DFT results

With RPBE against the same mixture relaxed again, we obtain for Fe5Co4Al [P4/mmm] (compare: mixture) a ΔE_RPBE vs. competing-phase mixture of 57 meV atom⁻¹.